Ag$_2$Cu$_5$ (I4/mmm) / MACE-MPA-0 (machine-learned potential) / formation energy per atom: 0.05 eV atom⁻¹
ordered WSe$_{1.5}$Te$_{0.5}$ (Pmm2), Te-site Bi, 1 in 4 / rVV10 / substitutional energy: 1.47 eV
CaAg2ZnF8 (C2/m) / HSE06 hybrid DFT / density of electronic states g(E) within roughly 0.4 eV on either side of the Fermi level: 0.378 states/eV per atom
MoPd4 (I4/m), neutral H interstitial, 30-atom cell / HSE12s / density of electronic states g(E) within roughly 0.4 eV on either side of the Fermi level: 0.560 states/eV per atom
BeCu2GeSe4 (I-42m), As substituting for Se, 1 in 16 / HSE12 / density of electronic states g(E) within roughly 0.4 eV on either side of the Fermi level: 0.118 states/eV per atom
IrCu, (100) thin film, about 11 Å thick ({111} on the underlying cubic axes), with Pt for the outermost Cu / TASK / vacuum work function: 5.32 eV
TiRuRhIn (F$\bar{4}$3m), neutral Ti-on-In antisite defect, 32-atom cell / r²SCAN+rVV10 / density of electronic states g(E) within roughly 0.4 eV on either side of the Fermi level: 0.403 states/eV per atom
Ca2LaAu2 (P4/mbm) / PET-OMat-S (machine-learned potential) (remark: without LO-TO splitting) / highest-frequency Γ mode without LO–TO splitting: 174 cm^-1
RbNaHgF$_6$ (P312) / PBEsol+D3(BJ) (remark: doubtful: the cell's symmetry or starting geometry may have kept it from a lower structure) / density of electronic states g(E) within roughly 0.2 eV on either side of the Fermi level: 1.224 states/eV per atom
Ba$_3$Be$_3$AsP$_2$H$_3$ (R3) / DD-RSH-CAM / calculated band-gap energy: 2.15 eV
CaRh$_2$GeP (I4mm), neutral Ca vacancy defect, 25-atom cell / OFR2 / density of electronic states g(E) within roughly 0.4 eV on either side of the Fermi level: 0.451 states/eV per atom
Zr$_2$PtS$_6$ (P$\bar{3}$m1), neutral Pt vacancy defect, 36-atom cell / HSE06+D3(BJ) / calculated largest eigenvalue gap in the neighborhood of the Fermi level: 0.969 eV / calculated energy gap between occupied and unoccupied states: 0.969 eV
YZr4N4 (I4/m), O substituting for N, 1 in 16 / r2SCAN meta-GGA / substitutional energy: -1.52 eV
Ba$_2$ScP$_2$ (C2/c) / r2SCAN meta-GGA / a-axis length: 9.677 Å / length of lattice vector b: 13.06 Å / lattice parameter c: 6.577 Å
CoNiSi(110) slab (Pnma), 4.4 Å film / vdW-DF-cx / density of electronic states g(E) within roughly 0.2 eV on either side of the Fermi level: 1.058 states/eV per atom / spin polarization near E$_F$: -39.11 % / largest local magnetic moment (spin contribution): 1.143 μB
BaPt4In (F-43m) / GGA-PBEsol / a-axis length: 7.724 Å
Ta$_2$Nb$_2$TiC$_5$ (R3m), Nb-site Hf (site 2 of 2), 1 in 8 / GGA-PBEsol / substitutional energy: -0.68 eV
MgPd$_{14}$Sb (P4/mmm) / WC / density of electronic states g(E) within roughly 0.4 eV on either side of the Fermi level: 1.170 states/eV per atom
Mn$_3$Ga$_4$(10$\bar{1}$1) slab (R$\bar{3}$m), 10.6 Å film / r2SCAN meta-GGA / vacuum work function: 4.23 eV
SrMg$_4$AgZn$_2$ (R$\bar{3}$m) / DFT-LDA / density of electronic states g(E) within roughly 0.4 eV on either side of the Fermi level: 0.426 states/eV per atom
cubic pyrochlore calcium pyroniobate, Nb-site Te, 1 in 8 / r2SCAN meta-GGA / a-axis length: 10.45 Å / average nearest-neighbor distance at the 6-coordinate dopant site: 2.016 Å / change in average atomic volume: 0.446 %
CuZnAs (P-3m1), (0001) surface, 21.6 Å film / GGA-PBEsol / vacuum work function: 5.13 eV
HfPdAu$_2$ (Pmmn) / MS0 (remark: doubtful: it includes the strain energy of another functional's geometry) / formation energy per atom: -0.74 eV atom⁻¹
ordered ZnS$_{0.625}$Se$_{0.375}$ (Pmm2), neutral Se vacancy defect (site 2 of 2), 32-atom cell, from the pure elements / r²SCAN+rVV10+SOC / energy of formation: 3.71 eV